Computed values

Crystal & System & Theory & Remark & Result \\
\hline
neutral Cu atom interacting with a neutral Tc atom in vacuum & lowest electronic state found, relative to the separate atoms & scalar-relativistic r2SCAN & not checked against measurements; r2SCAN's free Tc atom has a configuration that isn't the lowest in CCSD(T) & interaction energy at a separation of 1.5 Å 10.79 eV; interaction energy at a separation of 1.6 Å 6.014 eV; interaction energy at a separation of 1.8 Å 0.915 eV; interaction energy at a separation of 2 Å -1.105 eV; interaction energy at a separation of 2.2 Å -1.896 eV \\
Ir(cyclo[C(CHCH$_{3}$)CHCHCHCH])* → Ir* + cyclo[C(CHCH$_{3}$)CHCHCHCH]* on Al/Ir-terminated IrAl(110) & - & harmonic transition-state theory on rev-vdW-DF2 & this method missed its lab check on barriers; a much lower path may exist & log10 k$_{f}$(200 °C) in s⁻¹ -1.6; log10 k$_{f}$(300 °C) in s⁻¹ 1.0; log10 k$_{f}$(400 °C) in s⁻¹ 2.9; log10 of the reverse reaction rate per site in s⁻¹ at unit coverages and 300 °C 6.9 \\
MAX-phase V$_{2}$GaC & - & PBEsol & not checked against measurements & A$_{FS}$ (sum of spin-up and spin-down) 26.1 Å⁻²; average carrier speed at the Fermi level 3.78 ×10⁵ m/s; g(E$_{F}$), electronic density of states per atom at the Fermi level 0.575 states/(eV atom) \\
Al-terminated Al$_{3}$Ti(110) surface with one Al atom at 1.1 Å depth replaced by S & - & r2SCAN+rVV10 on rescaled rev-vdW-DF2 geometries & the same calculation in rev-vdW-DF2 missed its lab check on pure metals & substitutional formation energy E$_{f}$ (μ_S from gaseous H$_{2}$S minus H$_{2}$, μ_Al from bulk solid Al) -0.21 eV; E$_{segr}$ from a like site at 4.0 Å depth to this site (negative if exothermic) 0.16 eV \\
bare (110) face of RuAl & surface Al atom (bonded to 6 Ru and 3 Al, and to 2 O and Ru of the adsorbate; 0.1 Å below the adsorbate-free surface's top heavy atom; one of 2 alike) beside intact adsorbed RuO4, coverage 1.00 per nm² & r2SCAN ΔSCF on r2SCAN+rVV10 geometries & its lab check passed, but had no case like this; partly dissociated, with a bond stretched by over 18%; at best metastable, as a reacted form is lower & Al 2p3/2 CLS relative to the substrate component 1.04 eV; initial-state Al 2p3/2 chemical shift referenced to the substrate signal 0.95 eV; screening component of the substrate-referenced aluminum 2p3/2 binding-energy shift 0.09 eV \\
hydroxylated wurtzite ZnO(0001), with 5.6 bridging OH per nm² & reaction OH* + MeSO3H → O3SMe* + H2O (surface group's replacement), 1.08 nm² cell & HSE06-D3(BJ)//r2SCAN+rVV10 & not checked against measurements; the polar slab has an unscreened field & energy of the separated products relative to the separated reactants, at the best site found -1.94 eV \\
BH_ads → B_ads + H_ads on the (110) surface of molybdenum & - & r2SCAN+rVV10//rev-vdW-DF2 & the same calculation in rev-vdW-DF2 missed its lab check & E$_{TS}$ − E$_{IS}$, with the adsorbed reactant as initial state 0.39 eV \\
YF$_{3}$ surface with (010) orientation & ligand transfer F* + BCl3 → Cl* + BFCl2, which hands Cl to a top Y atom (originally bonded to 8 F), 1.66 nm² cell & rev-vdW-DF2//r2SCAN+rVV10 & r2SCAN+rVV10 missed its lab check on barriers; a lower path may exist; the saddle may be that of another motion & ΔE‡ relative to the adsorbed state 0.24 eV; ΔE$_{TS}$ (relative to the separated reactants) -0.46 eV; reverse activation barrier relative to the adsorbed products 0.14 eV; effective barrier including desorption, defined as the largest rise from any state to a later state 0.31 eV \\
pre-reaction complex of the gas-phase ligand exchange RhCl(CO)$_{2}$ + Al(CH$_{3}$)$_{3}$ → Rh(CH$_{3}$)(CO)$_{2}$ + Al(CH$_{3}$)$_{2}$Cl & singlet & r2SCAN-D4//ωB97X-D3(BJ) & not checked against measurements & ΔH_298 with respect to the isolated reactants -138.2 kJ mol⁻¹ \\
elementary step CH$_{3}$CHCH$_{2}$* → CH$_{3}$CHCH* + H* at the Al/Rh-terminated (110) surface of RhAl & - & harmonic transition-state theory on r2SCAN+rVV10//rev-vdW-DF2 & the same calculation in rev-vdW-DF2 missed its lab check on barriers & log10 k$_{f}$(200 °C) in s⁻¹ 7.9; log10 k$_{f}$(300 °C) in s⁻¹ 8.8; log10 k$_{f}$(400 °C) in s⁻¹ 9.4; log10 of the reverse reaction rate per site in s⁻¹ at unit coverages and 300 °C 8.6; log10 of the reactive sticking coefficient at 300 °C 0.0 \\
non-crystalline HfO$_{2}$ with 6.7 surface OH groups per square nanometer & reaction [C2F3O2]* + HfCl4 → Cl* + [C2F3O2]HfCl3* at a full inhibitor layer of CF3COOH (bound by CF3COOH + OH* → C2O2F3* + H2O; 4.2 per nm²), less one molecule per cell,, 1.19 nm² cell, gas at 10 Pa & transition-state theory on rev-vdW-DF2//r2SCAN+rVV10 & not checked against measurements; an unconfirmed saddle; one patch of a glass that a learned potential made; with estimated vibrations & lg(k/s⁻¹) for the reaction starting from the adsorbed state, 250 °C 5.7 \\
TiO$_{2}$:Al (rutile, 2 Al_Ti + 1 V_O in 16 f.u.) & lowest arrangement found, (101) film clamped to the lattice of MoO2, space group P1, the ideal rutile cell's axes & PBEsol & the same calculation in r2SCAN+rVV10 missed its lab check; the rutile cell can't hold a distortion that may lower it; for one orientation of the dopants; the cell is polar, so this may be a frozen ferroelectric's response; r2SCAN+rVV10 missed a lab check of how strain shifts anatase's soft mode; undoped rutile TiO2 comes out much too soft & soft-mode frequency (E ∥ a) 49 cm^-1; soft phonon frequency for polarization along b 49 cm^-1; frequency of the c-polarised soft phonon 49 cm^-1; fractional soft-mode contribution to ε$_{ion}$ along a 0.64; fractional soft-mode contribution to ε$_{ion}$ along b 0.66; Δε$_{soft}$/ε$_{ion}$ along c 0.10 \\